DFT results

- rhombohedral RuCoNi2Si8 (space group R-3m), under an applied pressure of 9 GPa: vdW-DF3-opt2 electronic density of states near the Fermi level (within about 0.4 eV) 0.250 states/eV per atom